ScCuB (space group No. 63) by DFT (r2SCAN) → reflectance (450 nm) 46 %, reflectance (550 nm) 45 %, reflectance (633 nm) 47 %, reflectance (650 nm) 47 %